## K2Mg3Cl8 (space group C2/m)
r2SCAN+rVV10 results
volume per atom: 26.0 Å³/atom

## orthorhombic B₄CoY (space group Pbam)
r²SCAN results
K_0: 202 GPa